{"compound": "Cu3NiZn4", "space_group": "I4/mmm", "method": "DFT-PBEsol", "remark": "doubtful: the cell and its end members may not have kept one structure", "energy of mixing from CuZn and NiZn in the P4/mmm structure [meV/atom]": 3.742}